Computed values

[r²SCAN] Ca4As2S (I-42d), (100) surface, ending in half a plane of Ca over As, from the bulk band edges: electron affinity = 1.70 eV
[r²SCAN+rVV10] Pr(HPO3)(H2PO2)·2H2O (P2_12_12_1), (010) slab, HO-terminated, with H beneath, from the bulk band edges (remark: 4f levels left out): electron affinity = 1.38 eV
[HSE06] MgZnSi2As4 (I-4), (001) slab, terminated by half a plane of As, with MgSi beneath, from the bulk band edges: electron affinity = 3.85 eV
[r²SCAN] dolomite-type SrSn(BO3)2, (10-14) slab, O-terminated, with O and B beneath, from the bulk band edges: electron affinity = 2.40 eV
[r²SCAN] Zn2PN3 (Cmc2_1), (100) slab, Zn-terminated, with N beneath, from the bulk band edges: electron affinity = 2.26 eV
[r²SCAN] Sr3Sc2O6 (I4/mmm), (103) slab, Sr-terminated, with 2 O beneath, from the bulk band edges: electron affinity = 0.42 eV
[HSE06] Cs2Cu3SnF12 (R-3m), (0001) slab, Cs-terminated, with 3 F beneath, from the bulk band edges: electron affinity = 3.35 eV
[r²SCAN+rVV10] magnesium dibromide (P-3m1), (0001) slab, Br-terminated, with Mg beneath, from the bulk band edges: electron affinity = 2.41 eV
[HSE06] rubidium hexabromotitanate(IV) (Fm-3m), (331) slab, terminated by 2 Br (out of RbBr3), with RbBr (out of RbBr3) and Ti beneath, from the bulk band edges: electron affinity = 4.48 eV
[HSE06] Ba2SnS4 (P2_1/c), (110) slab, Ba-terminated, with S beneath, from the bulk band edges: electron affinity = 1.83 eV
[r²SCAN+rVV10] PdSiSe3 (C2/m), (001) slab, Se-terminated, with Si beneath, from the bulk band edges: electron affinity = 4.65 eV
[r²SCAN] orthorhombic perovskite lanthanum gallium oxide, (001) slab, terminated by 2 O, with O beneath, from the bulk band edges: electron affinity = 2.13 eV
[r²SCAN+U] CaMn(BO3)2 (R-3), (10-14) surface, ending in O over O and B, from the bulk band edges: electron affinity = 4.85 eV
[r²SCAN+rVV10] cubic BaCl2 (Fm-3m), (111) surface, ending in Cl over Ba, from the bulk band edges: electron affinity = 1.58 eV
[HSE06] ScInF6 (R-3), (01-12) slab, terminated by half a plane of F, with 2 F and ScIn beneath, from the bulk band edges: electron affinity = 3.94 eV
[HSE06] Ba2LaSbO6 (R-3), (10-11) slab, terminated by half a plane of La, with O beneath, from the bulk band edges: electron affinity = -2.00 eV
[HSE06] Ca5CuO6 (C2/m), (131) slab, Ca5CuO6-terminated, with Ca5CuO6 beneath, from the bulk band edges: electron affinity = 1.81 eV
[HSE06] wolframite-type indium orthovanadate, (010) slab, terminated by 2 O, with In beneath, from the bulk band edges: electron affinity = 4.67 eV
[r²SCAN+U] grattarolaite (Fe3O3(PO4)), (11-20) slab, terminated by half a plane of FeO, with half a plane of FeO and O beneath, from the bulk band edges: electron affinity = 4.98 eV
[r²SCAN+rVV10] CaLa2Se4 (I-42d), (001) slab, terminated by half a plane of Ca, with 2 Se beneath, from the bulk band edges: electron affinity = 2.66 eV
[r²SCAN] Rb2Cu2TiS4 (P4_2/mcm), (101) slab, S-terminated, with S beneath, from the bulk band edges: electron affinity = 2.82 eV
[r²SCAN] RuPS (P2_1/c), (100) slab, S-terminated, with Ru beneath, from the bulk band edges: electron affinity = 4.74 eV
[r²SCAN+rVV10] Ba3Sb4O (P2_1/c), (010) slab, BaSb-terminated, with 2 Sb beneath, from the bulk band edges: electron affinity = 2.85 eV
[r²SCAN] CaAlO(BO3) (Ccc2), (110) surface, ending in Ca over O and B, from the bulk band edges: electron affinity = 0.42 eV
[HSE06] AgInSeS (Cc), (110) slab, S-terminated, with In, S and In beneath, from the bulk band edges: electron affinity = 5.15 eV
[HSE06] double perovskite Ca2CrTaO6, (001) slab, Ca2O2-terminated, with 2 O beneath, from the bulk band edges: electron affinity = 0.43 eV
[HSE06] hafnium disulphide (R-3m), (0001) slab, S-terminated, with Hf beneath, from the bulk band edges: electron affinity = 5.15 eV
[HSE06] BaSn(AsO4)2 (C2/m), (100) slab, O-terminated, with O beneath, from the bulk band edges: electron affinity = 5.10 eV
[r²SCAN+rVV10] Sn2TeSe3 (Pm), (20-1) surface, ending in Se over Te, from the bulk band edges: electron affinity = 5.28 eV
[HSE06] Ba2Cu2O5 (Pna2_1), (100) slab, terminated by O (out of BaO), with Cu, Ba (out of BaO) and O beneath, from the bulk band edges: electron affinity = 3.20 eV
[r²SCAN] MgHfN2 (R-3m), (10-17) slab, terminated by half a plane of Mg, with N beneath, from the bulk band edges: electron affinity = 2.24 eV
[HSE06] Cs2Ge2Se5 (C2/c), (100) slab, Se-terminated, with Se and Cs beneath, from the bulk band edges: electron affinity = 2.88 eV